Formula  Space group  Case  Theory  Remark  Result
AlCr<sub>5</sub>(0 1 0)  Cmmm  thickness t = 12.1 Å  N12  doubtful  total magnetic moment per atom 0.32 μ_B/atom
Ta2NbCN2  P3m1  Zr substituting for Nb, 1 in 4  DFT-r2SCAN  -  density of states within about 0.4 eV of the Fermi energy 0.430 states/eV per atom
ReMo₂S₅Te  Cm, No. 8  substitutional Bi on the Te site (Bi(Te)), 1 out of 4  HSE06+D3(BJ)  doubtful: it includes the strain energy of another functional's geometry  substitutional energy -0.22 eV
SnSeTe  Pnma  (010) surface, 8.1 Å film  DFT-PBEsol  -  CBM depth below vacuum 4.49 eV
La<sub>2</sub>PdRh<sub>2</sub>(1 0 0)  P4/mbm  thickness t = 3.7 Å  HISS  -  electron work function 2.69 eV
RhPdNiAl  F-43m  neutral Pd-on-Al antisite, 32-atom cell  DFT-PBEsol  doubtful  total spin moment m<sub>s</sub> of the cell 7.831 Bohr magnetons
Al<sub>4</sub>Cu<sub>7</sub>Ga  P-1  neutral gallium-on-aluminum antisite (Ga<sub>Al</sub>) (next to 4 Al and 8 Cu), 24-atom supercell, referenced to the pure elements  PET-MAD-S 1.6 (machine-learned potential)  -  ΔE<sub>f</sub> 0.24 eV
CdMgO<sub>6</sub>Zn<sub>4</sub>  Pm  neutral vacancy on the oxygen sublattice (V<sub>O</sub>) (site 5 of 6), 24-atom supercell, referenced to the pure elements  mBEEF  doubtful: it includes the strain energy of another functional's geometry  ΔE<sub>f</sub> 4.77 eV
CuMg<sub>2</sub>Y<sub>2</sub>(1 1 0)  Ibam  thickness t = 11.5 Å  DFT-r2SCAN  -  electron work function 3.39 eV
Zr6RuIn2  P-62m  -  WC  -  calculated E<sub>g</sub> 0.00 eV
As<sub>2</sub>K<sub>3</sub>Na<sub>2</sub>Rb(11-20)  P3m1  thickness t = 5.3 Å  DFT-HSE06  -  surface energy 0.22 J m-2
AuGaSe<sub>2</sub>(0 1 0)  Pna2<sub>1</sub>  thickness t = 12.8 Å  DFT-HSE06  -  calculated E<sub>g</sub>^dir 2.532 eV